Simulation summary

ScRh2Al (space group P4/mmm) by r2SCAN → resistivity times mean free path along worst axis 43.2 ×10⁻¹⁶ Ω m²